optB88-vdW gives Ti2NbVO8 (P1) a density of states N(E) averaged over approximately E_F ± 0.4 eV of 0.381 states/eV per atom, a spin polarisation in the vicinity of the Fermi level of 74.65 % and a maximum site-projected spin moment of 1.422 Bohr magnetons.

LDA predicts that tellurium-site bismuth (next to 3 Sc) in ScGeSbTe4 (R3m) (substituted fraction x = 1/16) (remark: doubtful) has a density of states N(E) averaged over approximately E_F ± 0.4 eV of 0.175 states/eV per atom.

PBEsol predicts that rock-salt TiC (Fm-3m) has a density of states N(E) averaged over approximately E_F ± 0.4 eV of 0.158 states/eV per atom.

LDA gives a neutral gold monovacancy in PtAuIn4 (R-3m) (simulation box of 24 atoms) a density of states N(E) averaged over approximately E_F ± 0.4 eV of 0.409 states/eV per atom.